Simulation summary

pristine monoclinic HfO₂(001), O atom (bonded to Ru, and to O and Hf of the surface) of intact adsorbed RuO4, coverage 0.95 per nm²
functional: r²SCAN ΔSCF on r²SCAN+rVV10 geometries
remark: its lab check passed, but had no case like this; the surface is metastable, as it has a lower form; a bond of the surface opens
ΔBE_initial(O 1s) vs. substrate peak: 3.36 eV